At the OFR2 level, AuNCO in R-3 (remark: doubtful) shows a mh* (harmonic average over directions) of 3.974 m_e.
According to r²SCAN, a two-dimensional structure of Sb4SSeTe4 (uniaxial strain of -1% parallel to the shortest primitive vector) has a mh* (harmonic average over directions) of 0.290 m_e, an energy difference ΔE with respect to the unstrained lattice of 0.573 meV/atom and a 2D uniaxial stress σ (positive in tension) of -0.598 N/m.